According to r2SCAN meta-GGA, an O atom (bonded to 1 In and 3 Zn; 3.60 Å from the defect) at interstitial H (charge +1; as a hydroxyl; nearest metals In at 2.6 Å, In at 2.7 Å, In at 2.8 Å, Zn at 3.0 Å and In at 3.1 Å) in In-Zn-O in the amorphous phase (In:Zn at. ratio 1:1) (remark: such values missed their lab check; a learned potential made the glass) has a ¹⁷O QCC (C_Q) of 2.97 MHz and a η (EFG) of 0.82.

At the HSE06 hybrid DFT level, O interstitial in amorphous In-Zn-O (In:Zn = 1:2) (at a site where it rests at charge 0 as a peroxide ion, with O bonded to Zn at 1.97 Å, Zn at 2.08 Å, and O bonded to In at 2.13 Å, In at 2.23 Å, Zn at 2.42 Å) (remark: a learned potential made the glass; not checked against measurements, and a related check on crystals missed; the RPA puts such levels lower in energy; one site in one model; includes a lasting rearrangement of the glass) shows a transition level (-2/0) below E_c of 0.56 eV.